DFT results

- interstitial H in amorphous In-Sn oxide (In:Sn = 5:1), 155-atom sample no. 4: HSE06 + transition-state theory with r2SCAN prefactors (remark: a learned potential made the glass; the activation energy is too high, to judge by measurements on In-Ga-Zn oxides) log10 D (cm²/s) at 100 °C, q = +1 -21.0, log10 D (cm²/s) at 200 °C, q = +1 -16.8, log10 D (cm²/s) at 300 °C, q = +1 -14.1, log10 D (cm²/s) at 400 °C, q = +1 -12.3
- interstitial H in amorphous SnO2, mean over samples: r2SCAN + transition-state theory (remark: a learned potential made the glass; the activation energy is too high, to judge by measurements on In-Ga-Zn oxides) log D (base 10, D in cm²/s) at 100 °C with E_F pinned at the CBM and trapping in the -1 charge state -18.1, log D (base 10, D in cm²/s) at 200 °C with E_F pinned at the CBM and trapping in the -1 charge state -14.6, log D (base 10, D in cm²/s) at 300 °C with E_F pinned at the CBM and trapping in the -1 charge state -12.4, log D (base 10, D in cm²/s) at 400 °C with E_F pinned at the CBM and trapping in the -1 charge state -10.8
- interstitial hydrogen in amorphous Ga2O3, mean over samples: DD-PBE0 + transition-state theory with r2SCAN prefactors (remark: a learned potential made the glass; the activation energy is too high, to judge by measurements) log D (base 10, D in cm²/s) at 100 °C with E_F pinned at the CBM and trapping in the -1 charge state -33.0, log D (base 10, D in cm²/s) at 200 °C with E_F pinned at the CBM and trapping in the -1 charge state -26.2, log D (base 10, D in cm²/s) at 300 °C with E_F pinned at the CBM and trapping in the -1 charge state -21.9, log D (base 10, D in cm²/s) at 400 °C with E_F pinned at the CBM and trapping in the -1 charge state -18.8
- H_i defect in amorphous Ga-Zn oxide, cation ratio Ga:Zn = 2:1, structure 7, 168 atoms per cell: r2SCAN + transition-state theory (remark: a learned potential made the glass; the activation energy is too high, to judge by measurements) log10 D (cm²/s) at 100 °C, q = +1 -15.2, log10 D (cm²/s) at 200 °C, q = +1 -12.6, log10 D (cm²/s) at 300 °C, q = +1 -10.9
- interstitial H in amorphous Ga-Zn oxide (Ga:Zn = 1:2), 156-atom sample no. 3: HSE06 + transition-state theory with r2SCAN prefactors (remark: a learned potential made the glass; the activation energy is too high, to judge by measurements) log D (base 10, D in cm²/s) at 100 °C with E_F pinned at the CBM and trapping in the -1 charge state -18.3
- H interstitial in 1:1:1 (In:Sn:Zn) amorphous In-Sn-Zn oxide, structure 3, 150 atoms per cell: HSE06 (relaxed in HSE06) + transition-state theory with r2SCAN prefactors (remark: a learned potential made the glass; the activation energy is too high, to judge by measurements on In-Ga-Zn oxides) log D (base 10, D in cm²/s) at 300 °C with E_F pinned at the CBM and trapping in the -1 charge state -12.1
- V_O defect in amorphous In-Ga-Zn oxide, In/Ga/Zn = 3/1/2, structure 3, 168 atoms per cell: r2SCAN + transition-state theory (remark: a learned potential made the glass; not checked against measurements; corrected for the glass's own relaxation) log D (base 10, D in cm²/s) at 300 °C with E_F pinned at the CBM and trapping in the 0 charge state -12.8
- H_i defect in amorphous In-Ga oxide, cation ratio In:Ga = 1:2, mean over samples: HSE06 + transition-state theory with r2SCAN prefactors (remark: a learned potential made the glass; the activation energy is too high, to judge by measurements) log10 D (cm²/s) at 100 °C, q = +1 -18.9, log10 D (cm²/s) at 200 °C, q = +1 -15.2